First-principles data

1. ZnV2O6 in P-1, electrons: HSE06 + spin-orbit coupling maximum PF/τ at 300 K 11 ×10¹⁰ W/(m K² s), maximum PF/τ at 600 K 20 ×10¹⁰ W/(m K² s), maximum PF/τ at 900 K 23 ×10¹⁰ W/(m K² s)